Computed values

a freestanding HfO2 membrane with (011) faces and 8 cation layers, derived from the centrosymmetric Pbcn polymorph (reference cell for hkl: 4.9 × 5.7 × 5.2 Å, adsorbate loading per face: 2 H2O per 38 Å²) was studied in r2SCAN+rVV10 (remark: not checked against measurements; sensitive to the arrangement of H), where its mean d(M–O_2c) on the lower-E_vac face equals 1.98 Å, its average Bader charge of 2-fold cation-coordinated oxygen at the lower-vacuum-level surface equals -1.28 e, its mean d(M–O_3c) on the lower-E_vac face equals 2.10 Å, its average Bader charge of 3-fold cation-coordinated oxygen at the lower-vacuum-level surface equals -1.33 e, its average bond length of OH bonded to 1 cation on the surface with the lower vacuum level equals 1.99 Å and its average Bader charge of OH bonded to 1 cation on the surface with the lower vacuum level equals -0.66 e.